DFT results

- (10-10) surface of AlN with one NH2 group bonded to each outermost aluminum and one hydrogen atom to each outermost nitrogen, those unreacted N-H bonds that were held in place (12 per cell) around the step N-H* + SiMe3(NMe2) → N-SiMe3* + HNMe2, 0.9 nm² supercell: finite-field PBEsol (remark: not checked against measurements; each bond is taken as a local mode) summed infrared intensity of their stretches (before the step, field normal to the surface) 96 km/mol
- Ge(100)-(2×1), with one SH and one H on each dimer, and every SH on the same side of the row, those unreacted S-H bonds that were held in place (1 per cell) around the step S-H* + Hf(NMe2)4 → S-Hf(NMe2)3* + HNMe2, 1.3 nm² cell: finite-field PBEsol (remark: not checked against measurements; the product may have lower forms; each bond is taken as a local mode) summed infrared intensity of their stretches (after the step, field normal to the surface) 0.0 km/mol
- Si(111), with one OH on each top Si atom, those unreacted O-H bonds that were held in place (4 per cell) around the step O-H* + SiMe3(NMe2) → O-SiMe3* + HNMe2, 1.2 nm² cell: finite-field PBEsol (remark: not checked against measurements; an idealized termination; the product may have lower forms; each bond is taken as a local mode) summed infrared intensity of their stretches (after the step, field normal to the surface) 43 km/mol
- α-cristobalite SiO2(101) with 4.9 single silanols per nm², those unreacted O-H bonds that were held in place (5 per cell) around the step O-H* + SiH3(NiPr2) → O-SiH3* + HNiPr2, 1.6 nm² cell: finite-field PBEsol (remark: not checked against measurements; another conformer than in r2SCAN+rVV10; each bond is taken as a local mode) summed infrared intensity of their stretches (before the step, field normal to the surface) 35 km/mol
- amorphous InGaZnO4 with 6.9 OH/nm², those unreacted O-H bonds that were held in place (7 per cell) around the step O-H* + ZnEt2 → O-ZnEt* + C2H6, 1.2 nm² supercell: finite-field PBEsol (remark: not checked against measurements; one small patch, and a learned potential made the glass; the product may have lower forms; each bond is taken as a local mode) summed infrared intensity of their stretches (after the step, field normal to the surface) 47 km/mol
- α-Al2O3(0001) (hydroxylated, bridging OH: 15.3 nm⁻²), those unreacted O-H bonds that were held in place (11 per cell) around the step O-H* + O-HfCl3* → (O)2HfCl2* + HCl (earlier: HfCl4 binds at O-H and loses Cl as HCl), 1.4 nm² supercell: finite-field PBEsol (remark: not checked against measurements; each bond is taken as a local mode) summed infrared intensity of their stretches (before the step, field normal to the surface) 65 km/mol